Relaxed structures from a DFT study of a vacancy of B next to interstitial H in BAs (F-43m)

They can include metastable forms, forms that only their symmetry keeps from distorting, and reference structures, such as a clean host or a free molecule. Many lattices were held, and may come from another functional. Learned potentials proposed many of the starting structures, and made any amorphous part.

A supercell with the defect (32 As, 31 B and 1 H atoms, net moment 2 μB), relaxed in r2SCAN:
64
Lattice="0 9.569 0 -9.569 0 0 0 0 9.569" pbc="T T T"
B -4.778 4.791 0.003
B -2.395 7.174 0.006
B -0.026 9.543 0.006
H -7.597 1.972 0.417
As -3.59 1.196 1.196
As -5.957 3.612 1.185
As -1.193 3.583 1.193
As -8.373 5.979 1.196
As -3.586 5.983 1.195
As -5.986 8.376 1.193
As -1.213 8.356 1.201
As -8.467 1.102 1.29
B -4.789 2.395 2.383
B -0.025 2.387 2.417
B -7.174 4.78 2.383
B -2.392 4.782 2.387
B -4.787 7.177 2.387
B -0.002 7.172 2.394
B -7.182 9.544 2.417
B -2.397 9.567 2.394
As -5.986 1.199 3.585
As -1.212 1.192 3.606
As -8.37 3.583 3.585
As -3.587 3.591 3.59
As -5.978 5.982 3.59
As -1.197 5.975 3.59
As -8.377 8.357 3.606
As -3.594 8.372 3.59
B -4.787 0.004 4.785
B -7.175 2.394 4.785
B -2.394 2.386 4.787
B -9.565 4.781 4.785
B -4.785 4.784 4.782
B -7.183 7.175 4.787
B -2.394 7.175 4.786
B -0.001 9.568 4.789
As -8.373 1.196 5.982
As -3.586 1.197 5.978
As -5.98 3.589 5.98
As -1.197 3.591 5.98
As -8.372 5.983 5.978
As -3.59 5.979 5.982
As -5.978 8.372 5.98
As -1.197 8.372 5.985
B -7.175 0.009 7.181
B -2.392 0.004 7.179
B -9.56 2.394 7.181
B -4.777 2.39 7.169
B -7.179 4.792 7.169
B -2.39 4.783 7.178
B -9.565 7.177 7.179
B -4.786 7.179 7.178
As -5.955 1.208 8.348
As -8.36 3.614 8.348
As -1.193 1.198 8.379
As -3.588 3.588 8.373
As -5.981 5.981 8.373
As -1.197 5.982 8.37
As -8.371 8.376 8.379
As -3.587 8.372 8.37
B -4.789 0.009 9.567
B -2.393 2.393 9.567
B -9.56 4.78 9.567
B -7.176 7.176 9.568

A supercell with the defect (32 As, 31 B and 1 H atoms, net moment 2 μB), relaxed in HSE06:
64
Lattice="0 9.569 0 -9.569 0 0 0 0 9.569" pbc="T T T"
B -4.788 0.009 0
B -9.56 4.78 0
B -2.395 7.174 0.005
B -0.028 9.541 0.006
H -7.602 1.967 0.423
As -3.59 1.196 1.196
As -5.952 3.617 1.186
As -1.194 3.582 1.194
As -8.373 5.979 1.196
As -3.586 5.983 1.195
As -5.986 8.375 1.194
As -1.215 8.354 1.202
As -8.473 1.096 1.296
B -4.788 2.393 2.383
B -0.028 2.387 2.419
B -7.176 4.781 2.383
B -2.392 4.782 2.387
B -4.787 7.177 2.387
B -0.002 7.172 2.394
B -7.182 9.541 2.419
B -2.397 9.567 2.394
As -5.987 1.198 3.586
As -1.214 1.191 3.607
As -8.371 3.582 3.586
As -3.588 3.591 3.589
As -5.978 5.981 3.589
As -1.198 5.975 3.591
As -8.378 8.355 3.607
As -3.594 8.371 3.591
B -4.787 0.005 4.784
B -7.175 2.394 4.784
B -2.394 2.387 4.787
B -9.564 4.782 4.784
B -4.785 4.784 4.781
B -7.182 7.175 4.787
B -2.393 7.176 4.785
B -0.002 9.567 4.789
As -8.373 1.196 5.982
As -3.586 1.197 5.978
As -5.98 3.589 5.979
As -1.196 3.59 5.98
As -8.372 5.983 5.978
As -3.59 5.979 5.982
As -5.978 8.373 5.98
As -1.198 8.371 5.986
B -7.177 0.01 7.181
B -2.392 0.005 7.179
B -9.559 2.392 7.181
B -4.774 2.394 7.165
B -7.175 4.795 7.165
B -2.388 4.784 7.177
B -9.564 7.177 7.179
B -4.785 7.181 7.177
As -5.951 1.207 8.343
As -8.362 3.618 8.343
As -1.193 1.197 8.379
As -3.587 3.589 8.372
As -5.98 5.982 8.372
As -1.197 5.981 8.371
As -8.372 8.375 8.379
As -3.588 8.372 8.371
B -2.392 2.394 9.567
B -4.775 4.794 9.568
B -7.175 7.177 9.567

A supercell with the defect (32 As, 31 B and 1 H atoms, net moment 2 μB), relaxed in PBEsol:
64
Lattice="0 9.569 0 -9.569 0 0 0 0 9.569" pbc="T T T"
B -4.781 4.788 0.004
B -2.395 7.174 0.007
B -0.023 9.546 0.005
H -7.569 2 0.391
As -3.591 1.196 1.196
As -5.968 3.601 1.173
As -1.193 3.583 1.193
As -8.373 5.978 1.196
As -3.588 5.981 1.196
As -5.986 8.376 1.193
As -1.212 8.357 1.201
As -8.457 1.112 1.282
B -4.791 2.395 2.382
B -0.023 2.388 2.415
B -7.174 4.778 2.382
B -2.393 4.781 2.388
B -4.788 7.176 2.388
B -0.002 7.172 2.394
B -7.181 9.546 2.415
B -2.397 9.567 2.394
As -5.986 1.199 3.585
As -1.211 1.192 3.605
As -8.37 3.583 3.585
As -3.588 3.591 3.589
As -5.978 5.981 3.589
As -1.197 5.975 3.591
As -8.377 8.358 3.605
As -3.594 8.371 3.591
B -4.788 0.004 4.785
B -7.176 2.393 4.785
B -2.395 2.385 4.787
B -9.565 4.781 4.785
B -4.786 4.783 4.782
B -7.184 7.174 4.787
B -2.395 7.174 4.787
B -0.002 9.567 4.788
As -8.373 1.196 5.982
As -3.588 1.196 5.98
As -5.981 3.588 5.981
As -1.197 3.591 5.981
As -8.373 5.981 5.98
As -3.591 5.978 5.983
As -5.978 8.372 5.981
As -1.198 8.371 5.986
B -7.175 0.009 7.182
B -2.393 0.004 7.18
B -9.56 2.394 7.182
B -4.78 2.389 7.171
B -7.18 4.789 7.171
B -2.39 4.782 7.179
B -9.565 7.176 7.18
B -4.787 7.179 7.179
As -5.968 1.218 8.359
As -1.193 1.198 8.379
As -8.35 3.601 8.359
As -3.59 3.587 8.374
As -5.982 5.979 8.374
As -1.197 5.981 8.371
As -8.371 8.376 8.379
As -3.588 8.372 8.371
B -4.791 0.01 9.566
B -2.393 2.393 9.568
B -9.559 4.778 9.566
B -7.176 7.176 9.568

A supercell with the defect (32 As, 31 B and 1 H atoms, net moment 2 μB), relaxed in RPBE:
64
Lattice="0 9.569 0 -9.569 0 0 0 0 9.569" pbc="T T T"
B -4.781 4.788 0.003
B -2.396 7.173 0.006
B -0.024 9.545 0.005
H -7.58 1.989 0.401
As -3.591 1.196 1.196
As -5.972 3.597 1.167
As -1.193 3.584 1.193
As -8.373 5.978 1.196
As -3.588 5.981 1.196
As -5.985 8.376 1.193
As -1.213 8.356 1.201
As -8.46 1.109 1.285
B -4.792 2.396 2.38
B -0.024 2.389 2.416
B -7.173 4.777 2.38
B -2.393 4.781 2.388
B -4.788 7.176 2.388
B -0.002 7.172 2.395
B -7.18 9.545 2.416
B -2.397 9.567 2.395
As -5.985 1.199 3.585
As -1.212 1.192 3.605
As -8.37 3.584 3.585
As -3.589 3.591 3.588
As -5.978 5.98 3.588
As -1.197 5.975 3.591
As -8.377 8.357 3.605
As -3.594 8.372 3.591
B -4.788 0.004 4.785
B -7.176 2.393 4.785
B -2.395 2.386 4.788
B -9.565 4.781 4.785
B -4.786 4.783 4.782
B -7.183 7.173 4.788
B -2.394 7.175 4.787
B -0.002 9.567 4.789
As -8.373 1.196 5.982
As -3.588 1.196 5.98
As -5.981 3.588 5.98
As -1.195 3.591 5.981
As -8.373 5.981 5.98
As -3.59 5.979 5.983
As -5.978 8.373 5.981
As -1.198 8.371 5.986
B -7.175 0.011 7.184
B -2.393 0.004 7.18
B -9.558 2.394 7.184
B -4.78 2.39 7.171
B -7.179 4.789 7.171
B -2.389 4.783 7.179
B -9.565 7.176 7.18
B -4.786 7.18 7.179
As -5.971 1.225 8.362
As -1.192 1.199 8.378
As -8.344 3.598 8.362
As -3.589 3.588 8.373
As -5.981 5.98 8.373
As -1.196 5.98 8.371
As -8.37 8.377 8.378
As -3.589 8.373 8.371
B -4.792 0.012 9.566
B -2.393 2.393 9.568
B -9.557 4.777 9.566
B -7.176 7.176 9.568
